Simulation summary

Formula, Symmetry, Case, Theory, Remark, Result
Na3VH6, R-3, -, DFT (PBEsol), -, mean density of states in a window of roughly ±0.2 eV centred on EF 0.700 states/eV per atom; spin polarization P close to the Fermi level 100 %; largest local spin magnetic moment μ_spin 1.322 Bohr magnetons
magnesium niobate, Amm2, -, r2SCAN meta-GGA, doubtful, hole effective mass (harmonic mean over directions) 2.521 m_0
Cd3SnS4, I-42m, -, mBEEF, -, volume per atom 27.8 Å³/atom
NbW6, R-3m, -, HSE12s, -, calculated bandgap 0.00 eV
Ba3Hf2PbO9, P-3m1, -, r2SCAN+rVV10, doubtful, hole effective mass (harmonic mean over directions) 1.240 m_0
Al5N2PAs2, R3m, -, PET-OMat-S (machine-learned potential), without LO-TO splitting, maximum zone-center phonon frequency (no LO-TO splitting) 681 cm^-1
Ta3Mn3Ir3Al2Tl, Imm2, -2.25% biaxial strain in the (001) plane, HSE06 hybrid DFT, -, calculated bandgap 0.96 eV
IrGe2, Pnnm, -, HSE06 hybrid DFT, -, mean density of states in a window of roughly ±0.4 eV centred on EF 0.302 states/eV per atom